DFT-LDA predicts that Sb6S4Te5 (C2/m) has a calculated energy band gap of 0.32 eV.